Q: What does transition-state theory with Eckart tunneling on ωB97M-V//ωB97X-D3(BJ) give for the vapor-phase reaction between Ni(dmap)2 and a free H atom that yields Ni(CH3N(CH3)CHCH(CH3)O)(dmap) and H2 (dmap: 1-dimethylamino-2-propoxide) (remark: not checked against measurements; spin-contaminated)?
A: The log10 of the rate constant in cm³ molecule⁻¹ s⁻¹ (100 °C, high-pressure limit) is -14.5, the log10 of the rate constant in cm³ molecule⁻¹ s⁻¹ (200 °C, high-pressure limit) is -13.6, the log10 of the rate constant in cm³ molecule⁻¹ s⁻¹ (300 °C, high-pressure limit) is -13.1 and the log10 of the rate constant in cm³ molecule⁻¹ s⁻¹ (400 °C, high-pressure limit) is -12.6.

Q: What does transition-state theory with Eckart tunneling on r2SCAN-D4//ωB97X-D3(BJ) give for the gas-phase reaction MoO2Br2 + Si(OH)(OSiH3)3 → MoO(OSi(OSiH3)3)(OH)Br2 (second reactant: a molecular model of a lone silanol; surface modeled: silica) (remark: not checked against measurements)?
A: The log10 of the rate constant in cm³ molecule⁻¹ s⁻¹ (100 °C, high-pressure limit) is -24.4, the log10 of the rate constant in cm³ molecule⁻¹ s⁻¹ (200 °C, high-pressure limit) is -23.1, the log10 of the rate constant in cm³ molecule⁻¹ s⁻¹ (300 °C, high-pressure limit) is -22.2 and the log10 of the rate constant in cm³ molecule⁻¹ s⁻¹ (400 °C, high-pressure limit) is -21.5.

Task: estimate the transition-state theory with Eckart tunneling on PW6B95-D3(BJ)//ωB97X-D3(BJ) result for the gas-phase formation of MoH(O)F3 and AlH2F from MoOF4 and AlH3 via ligand exchange (remark: not checked against measurements; in ωB97M-V at 300 °C it's limited by collisions, so only an upper bound; overstated, as the saddle lies below the reactants; the pair may be trapped as a complex).
Answer: log10 of the rate constant in cm³ molecule⁻¹ s⁻¹ (100 °C, high-pressure limit) -9.4, log10 of the rate constant in cm³ molecule⁻¹ s⁻¹ (200 °C, high-pressure limit) -9.3, log10 of the rate constant in cm³ molecule⁻¹ s⁻¹ (300 °C, high-pressure limit) -9.3 and log10 of the rate constant in cm³ molecule⁻¹ s⁻¹ (400 °C, high-pressure limit) -9.2

Task: estimate the transition-state theory with Eckart tunneling on ωB97M-V//ωB97X-D3(BJ) result for the gas-phase formation of HfHCl3 and SiH3SiH2Cl from HfCl4 and Si2H6 via ligand exchange (remark: not checked against measurements).
Answer: log10 of the rate constant in cm³ molecule⁻¹ s⁻¹ (100 °C, high-pressure limit) -30.3, log10 of the rate constant in cm³ molecule⁻¹ s⁻¹ (200 °C, high-pressure limit) -27.0, log10 of the rate constant in cm³ molecule⁻¹ s⁻¹ (300 °C, high-pressure limit) -24.7 and log10 of the rate constant in cm³ molecule⁻¹ s⁻¹ (400 °C, high-pressure limit) -23.2